First-principles data

Q: What does rev-vdW-DF2 on r²SCAN+rVV10 geometries give for the reaction Si-C + NH3 → Si-NH2 + H-C of one molecule with one Si-C bond in hydrogenated amorphous silicon carbonitride (SiCN:H) with 21% H (modelled as Si46N32C26H28) (at one 1.9 Å bond picked as typical, with the attacked Si bonded to 2 N and 2 C, and the leaving C to 2 H and 2 Si at angles of 107°, 110° and 112° to the bond) (remark: the same calculation in r2SCAN+rVV10 missed its lab check on reaction energies; the glass is a bond-switching model; this glass's gap and easiest reactions may be those of defects)?
A: The energy change on reaction, starting from the free gas and the gas-free glass (negative when favoured) is 0.76 eV.